{"compound": "monoclinic Ca5GeBr12", "space_group": "C2/m, no. 12", "method": "r2SCAN+rVV10", "theoretical electronic band gap [eV]": 3.93}
{"compound": "monoclinic C4H2CsN3O4", "space_group": "P21/c, no. 14", "method": "r2SCAN+rVV10", "first-neighbor distance r(N–H) [angstrom]": 1.04, "first-neighbor distance r(O–H) [angstrom]": 1.05, "first-neighbor distance r(C–O) [angstrom]": 1.22, "distance between nearest nitrogen atoms [angstrom]": 1.31, "first-neighbor distance r(C–N) [angstrom]": 1.34, "first-neighbor distance r(Cs–O) [angstrom]": 3.04}